{"formula": "trigonal ZrTiS3Se", "sg": "P3m1", "xc": "rev-vdW-DF2", "density of states within about 0.4 eV of the Fermi level [states/eV per atom]": 0.286}
{"formula": "TiNbAlC", "sg": "P-3m1", "case": "N substituting for C (next to 6 Nb), 25% N", "xc": "PBE", "density of states within about 0.4 eV of the Fermi level [states/eV per atom]": 0.369}
{"formula": "Ti3Ta3C4Si2", "sg": "P3m1", "xc": "r2SCAN", "density of states within about 0.4 eV of the Fermi level [states/eV per atom]": 0.343}
{"formula": "hexagonal NbWS4", "sg": "P-6m2", "case": "neutral sulfur vacancy (V_S) (next to 3 W), simulation box of 24 atoms", "xc": "PBE+D3(BJ)", "density of states within about 0.4 eV of the Fermi level [states/eV per atom]": 0.417}
{"formula": "tetragonal Ba2HfNbO6", "sg": "P4/mmm", "case": "neutral oxygen vacancy (V_O) (next to 1 Hf and 1 Nb), simulation box of 30 atoms", "xc": "LDA", "density of states within about 0.4 eV of the Fermi level [states/eV per atom]": 0.265}
{"formula": "orthorhombic CoNiSi4", "sg": "Pmmn", "xc": "PBE", "density of states within about 0.4 eV of the Fermi level [states/eV per atom]": 0.203}
{"formula": "AlBAsSb", "sg": "R3m", "case": "neutral As vacancy, 28-atom cell", "xc": "PBE", "density of states within about 0.4 eV of the Fermi level [states/eV per atom]": 0.179}
{"formula": "cubic BaPtP", "sg": "P213", "xc": "SCAN", "density of states within about 0.4 eV of the Fermi level [states/eV per atom]": 0.387}
{"formula": "trigonal ordered Sn0.25Ge0.75", "sg": "P3m1", "case": "neutral germanium vacancy (V_Ge) (next to 1 Ge and 3 Sn), simulation box of 36 atoms", "xc": "r2SCAN", "density of states within about 0.4 eV of the Fermi level [states/eV per atom]": 0.179}
{"formula": "rhombohedral Hf2Zr2WC5", "sg": "R-3m", "case": "nitrogen substituting for carbon (N_C) (next to 6 Zr), 6.67% N doping", "xc": "PBE", "remark": "doubtful: the cells may differ in a second way, such as a distortion that only some of them made, so their differences needn't come from the stated change", "density of states within about 0.4 eV of the Fermi level [states/eV per atom]": 0.220}
{"formula": "MgSnN2", "sg": "P-6m2", "xc": "PBE", "remark": "doubtful", "density of states within about 0.4 eV of the Fermi level [states/eV per atom]": 0.075}
{"formula": "tetragonal InLiO", "sg": "P4/mmm", "case": "neutral lithium vacancy (V_Li), simulation box of 24 atoms", "xc": "PBEsol", "density of states within about 0.4 eV of the Fermi level [states/eV per atom]": 0.218}
{"formula": "tetragonal LaPd2Sb2", "sg": "P4/nmm", "case": "germanium substituting for antimony (Ge_Sb) (5-fold site), 25% Ge doping", "xc": "r2SCAN", "density of states within about 0.4 eV of the Fermi level [states/eV per atom]": 0.440}
{"formula": "hcp Pd", "sg": "P63/mmc", "case": "(10-10) surface, 11.8 Å film", "xc": "PBEsol", "density of states within about 0.4 eV of the Fermi level [states/eV per atom]": 1.740}
{"formula": "Zr3TiN4", "sg": "Pmmm", "xc": "LDA", "density of states within about 0.4 eV of the Fermi level [states/eV per atom]": 0.361}
{"formula": "hexagonal Nb3CN2", "sg": "P-6m2", "xc": "LDA", "density of states within about 0.4 eV of the Fermi level [states/eV per atom]": 0.387}